{"formula": "N-covered Ir(111) at a coverage of 15.7 N atoms/nm², starting from the clean surface", "case": "reaction 1/2 N2(g) → N(surface), 0.76 nm² slab cell", "xc": "RPBE//r2SCAN+rVV10", "remark": "r2SCAN+rVV10 missed its lab check; a rebuilt layer, which a real surface needn't reach", "average reaction energy from zero to this coverage [eV]": 1.15, "ΔEr averaged over the coverage interval starting at 11.8 nm⁻² and ending at this coverage [eV]": 1.78}
{"formula": "N-covered Mo(100) at a coverage of 1.3 N atoms/nm², starting from the clean surface", "case": "reaction N(g) → N(surface), 0.79 nm² slab cell", "xc": "r2SCAN+rVV10", "remark": "this method missed its lab check; r2SCAN+rVV10's magnetism here may be an artefact", "average reaction energy from zero to this coverage [eV]": -7.28}
{"formula": "initially bare monoclinic HfO2(-111), after replacing 3.1 O per nm² by 2 Cl each", "case": "reaction O(surface) + Cl2(g) → 2 Cl(surface) + 1/2 O2(g), 1.31 nm² cell", "xc": "HSE06//r2SCAN+rVV10", "remark": "not checked against measurements", "average reaction energy from zero to this coverage [eV]": -0.78}
{"formula": "initially bare RuAl(110), after adsorbing 1.0 F per nm²", "case": "reaction HF(g) → F(surface) + 1/2 H2(g), 1.00 nm² cell", "xc": "rev-vdW-DF2//r2SCAN+rVV10", "remark": "r2SCAN+rVV10 missed its lab check; r2SCAN+rVV10's magnetism here may be an artefact", "average reaction energy from zero to this coverage [eV]": -0.80}
{"formula": "hydroxylated rutile SnO2(110), with 4.7 terminal OH and 4.7 bridging OH per nm², after replacing 4.7 OH per nm² by F", "case": "reaction OH(surface) + 1/2 F2(g) → F(surface) + 1/2 O2(g) + 1/2 H2(g), 1.29 nm² slab cell", "xc": "RPBE//r2SCAN+rVV10", "remark": "not checked against measurements; sensitive to the slab's thickness", "average reaction energy from zero to this coverage [eV]": -0.65}
{"formula": "Cl-covered InP(110) at a coverage of 12.2 Cl atoms/nm², starting from the clean surface", "case": "reaction 1/2 Cl2(g) → Cl(surface), 1.47 nm² slab cell", "xc": "RPBE//r2SCAN+rVV10", "remark": "r2SCAN+rVV10 missed its lab check on metals; a rebuilt layer, which a real surface needn't reach", "average reaction energy from zero to this coverage [eV]": -1.23, "ΔEr averaged over the coverage interval starting at 10.9 nm⁻² and ending at this coverage [eV]": -0.78}
{"formula": "F-covered Al(111) at a coverage of 1.2 F atoms/nm², starting from the clean surface", "case": "reaction HF(g) → F(surface) + 1/2 H2(g), 0.83 nm² slab cell", "xc": "RPBE//r2SCAN+rVV10", "remark": "r2SCAN+rVV10 missed its lab check", "average reaction energy from zero to this coverage [eV]": -1.14}
{"formula": "mixed H/F-terminated Si(110), made from the one-H-per-top-Si-atom surface by replacing 2.4 H per nm² with F", "case": "reaction H(surface) + 1/2 F2(g) → F(surface) + 1/2 H2(g), 1.25 nm² slab cell", "xc": "HSE06//r2SCAN+rVV10", "remark": "r2SCAN+rVV10 missed its lab check on metals", "average reaction energy from zero to this coverage [eV]": -3.72}
{"formula": "initially bare GaAs(110), after adsorbing 11.8 Cl per nm²", "case": "reaction 1/2 Cl2(g) → Cl(surface), 1.35 nm² cell", "xc": "RPBE//r2SCAN+rVV10", "remark": "r2SCAN+rVV10 missed its lab check on metals; a rebuilt layer, which a real surface needn't reach", "average reaction energy from zero to this coverage [eV]": -1.24, "ΔEr averaged over the coverage interval starting at 8.9 nm⁻² and ending at this coverage [eV]": -0.68}
{"formula": "hydroxylated wurtzite ZnO(0001) (5.6 bridging OH nm⁻²) after Br substitution of 0.9 OH nm⁻²", "case": "reaction OH(surface) + HBr(g) → Br(surface) + H2O(g), 1.08 nm² slab cell", "xc": "HSE06//r2SCAN+rVV10", "remark": "not checked against measurements; a rebuilt layer, which a real surface needn't reach; the polar slab has an unscreened field", "average reaction energy from zero to this coverage [eV]": -1.47}
{"formula": "TiN(111), with a full layer of O in the places of the next N, after adsorbing 12.9 F per nm²", "case": "reaction HF(g) → F(surface) + 1/2 H2(g), 0.93 nm² cell", "xc": "r2SCAN+rVV10", "remark": "not checked against measurements; a rebuilt layer, which a real surface needn't reach", "average reaction energy from zero to this coverage [eV]": -0.88}
{"formula": "initially bare Cu(111), after adsorbing 9.1 I per nm²", "case": "reaction HI(g) → I(surface) + 1/2 H2(g), 0.66 nm² cell", "xc": "r2SCAN+rVV10", "remark": "this method missed its lab check; a rebuilt layer, which a real surface needn't reach", "average reaction energy from zero to this coverage [eV]": -1.29}
{"formula": "initially bare Rh(100), after adsorbing 27.9 O per nm²", "case": "reaction O(g) → O(surface), 1.15 nm² cell", "xc": "RPBE//r2SCAN+rVV10", "remark": "r2SCAN+rVV10 missed its lab check; a rebuilt layer, which a real surface needn't reach", "average reaction energy from zero to this coverage [eV]": -3.78}
{"formula": "monolayer MoS2, after adsorbing 8.6 O per nm²", "case": "reaction H2O(g) → O(surface) + H2(g), 1.40 nm² cell", "xc": "RPBE//r2SCAN+rVV10", "remark": "not checked against measurements; a rebuilt layer, which a real surface needn't reach", "average reaction energy from zero to this coverage [eV]": 1.45}
{"formula": "Si₀.₅Ge₀.₅(100)-(2×1), with one H on each dimer atom, after replacing 6.5 H per nm² by Br", "case": "reaction H(surface) + HBr(g) → Br(surface) + H2(g), 1.23 nm² slab cell", "xc": "rev-vdW-DF2//r2SCAN+rVV10", "remark": "r2SCAN+rVV10 missed its lab check on metals; one random arrangement of the alloy", "average reaction energy from zero to this coverage [eV]": -0.83, "ΔEr averaged over the coverage interval starting at 4.9 nm⁻² and ending at this coverage [eV]": -0.71}
{"formula": "reorganized amorphous SiO₂ surface with OH termination after HF adsorption to a coverage of 4.1 nm⁻²", "case": "reaction HF(g) → HF(surface, split or whole), 1.45 nm² slab cell", "xc": "rev-vdW-DF2//r2SCAN+rVV10", "remark": "not checked against measurements; a rebuilt layer, which a real surface needn't reach; one patch of a glass that a learned potential made", "average reaction energy from zero to this coverage [eV]": -0.88, "ΔEr averaged over the coverage interval starting at 2.8 nm⁻² and ending at this coverage [eV]": -0.85}
{"formula": "initially clean amorphous InGaZnO₄ after adsorption of 3.4 HBr/nm²", "case": "reaction HBr(g) → HBr(surface, split or whole), 1.16 nm² slab cell", "xc": "HSE06//r2SCAN+rVV10", "remark": "not checked against measurements; a rebuilt layer, which a real surface needn't reach; one patch of a glass that a learned potential made", "average reaction energy from zero to this coverage [eV]": -2.24, "ΔEr averaged over the coverage interval starting at 1.7 nm⁻² and ending at this coverage [eV]": -2.13}
{"formula": "initially bare AlN(10-10), after adsorbing 2.2 HF per nm²", "case": "reaction HF(g) → HF(surface, split or whole), 0.93 nm² cell", "xc": "RPBE//r2SCAN+rVV10", "remark": "not checked against measurements", "average reaction energy from zero to this coverage [eV]": -3.34, "ΔEr averaged over the coverage interval starting at 1.1 nm⁻² and ending at this coverage [eV]": -3.56}
{"formula": "rearranged form of bare β-Ga2O3(010), after replacing 7.3 O per nm² by S", "case": "reaction O(surface) + H2S(g) → S(surface) + H2O(g), 1.37 nm² slab cell", "xc": "rev-vdW-DF2//r2SCAN+rVV10", "remark": "not checked against measurements; a rebuilt layer, which a real surface needn't reach", "average reaction energy from zero to this coverage [eV]": -0.79, "ΔEr averaged over the coverage interval starting at 5.1 nm⁻² and ending at this coverage [eV]": -0.40}
{"formula": "initially bare GaN(10-10), after adsorbing 1.0 HF per nm²", "case": "reaction HF(g) → HF(surface, split or whole), 0.99 nm² cell", "xc": "RPBE//r2SCAN+rVV10", "remark": "not checked against measurements", "average reaction energy from zero to this coverage [eV]": -2.26}
{"formula": "initially clean Ge(100)-p(2×2) with buckled dimers after adsorption of 12.5 Br atoms per nm²", "case": "reaction 1/2 Br2(g) → Br(surface), 1.28 nm² slab cell", "xc": "rev-vdW-DF2//r2SCAN+rVV10", "remark": "r2SCAN+rVV10 missed its lab check on metals; a rebuilt layer, which a real surface needn't reach", "average reaction energy from zero to this coverage [eV]": -1.32, "ΔEr averaged over the coverage interval starting at 9.4 nm⁻² and ending at this coverage [eV]": -1.08}
{"formula": "initially bare anatase TiO2(101), after replacing 5.2 O per nm² by 2 F each", "case": "reaction O(surface) + 2 HF(g) → 2 F(surface) + H2O(g), 1.16 nm² cell", "xc": "rev-vdW-DF2//r2SCAN+rVV10", "remark": "not checked against measurements", "average reaction energy from zero to this coverage [eV]": -1.30, "ΔEr averaged over the coverage interval starting at 3.4 nm⁻² and ending at this coverage [eV]": -1.29}
{"formula": "H-covered Ni(110) at a coverage of 11.8 H atoms/nm², starting from the clean surface", "case": "reaction H(g) → H(surface), 0.68 nm² slab cell", "xc": "rev-vdW-DF2//r2SCAN+rVV10", "remark": "r2SCAN+rVV10 missed its lab check; its electronic state is in doubt", "average reaction energy from zero to this coverage [eV]": -2.86}
{"formula": "HBr-treated Al₂O₃(0001) (alpha phase, bare before treatment, 2.9 molecules adsorbed per nm²)", "case": "reaction HBr(g) → HBr(surface, split or whole), 1.37 nm² slab cell", "xc": "RPBE//r2SCAN+rVV10", "remark": "not checked against measurements", "average reaction energy from zero to this coverage [eV]": -1.71, "ΔEr averaged over the coverage interval starting at 0.7 nm⁻² and ending at this coverage [eV]": -1.68}